Computed values

ωB97M-V//ωB97X-D3(BJ) gives the gas-phase dissociation RuCpMe⁻ → RuCp + CH3⁻ (remark: not checked against measurements; a ground state's spin is unsure) a 0 K dissociation energy of 3.21 eV. ωB97M-V//ωB97X-D3(BJ) gives the gas-phase dissociation TiOBr⁺ → TiBr⁺ + O (remark: not checked against measurements; unsure, as CCSD(T) disagrees) a 0 K dissociation energy of 5.65 eV. ωB97M-V//ωB97X-D3(BJ) predicts that the gas-phase dissociation B(iPr)Cl2⁻ → BCl2⁻ + iPr (remark: not checked against measurements) has a 0 K dissociation energy of 2.91 eV. ωB97M-V//ωB97X-D3(BJ) predicts that the gas-phase dissociation MoPhF5⁻ → MoF5 + Ph⁻ (remark: not checked against measurements) has a 0 K dissociation energy of 4.17 eV.